Computed values

tetragonal MoRh8 (I4/mmm) was studied in PET-OMAD-S (machine-learned potential), where its minimum optical phonon frequency ω_min at the Γ point (imaginary modes negative) equals 141.7 cm⁻¹.

rhombohedral C3H12GaN (R3m) was studied in CAM-B3LYP, where its computed band gap equals 9.90 eV.